r2SCAN+rVV10 predicts that the lanthanum zirconium fluoride LaZrF7 (P2_1) has a theoretical density of 3.94 g/cm^3, a decomposition energy ΔE_d (compound minus competing phases) of 67 meV per atom and a crystal binding energy relative to isolated atoms of 6.05 eV atom⁻¹.